Calculated properties

MgTi3N in Pm-3m, (100) surface by r²SCAN -> surface energy 1.8 J m⁻²
(001) orthorhombic Co₂GeMn surface in #63, slab: large by r²SCAN -> energy of nitrogen adsorption with the regularized-restored SCAN (r²SCAN) functional -0.17 eV, energy of oxygen adsorption with the regularized-restored SCAN (r²SCAN) functional -0.30 eV, difference in adsorption energies (N minus O) at the r²SCAN level 0.132 eV